Cs2KAu3As2 in R-3m was studied in r²SCAN+rVV10 shifted to the HSE06 gap, where its ordinary-ray index of refraction at a wavelength of 589 nm equals 3.53 and its index of refraction for c-polarized light (589 nm) equals 3.16. Within r²SCAN+rVV10 shifted to the HSE06 gap, C18H12CrN3O2 in P-1 is found to have a refractive index at 589 nm in a direction 24° from the a axis of 1.83, a 589 nm refractive index along an indicatrix axis inclined at 14° to b of 2.27 and a refractive index at 589 nm at 21° to the c axis of 2.28.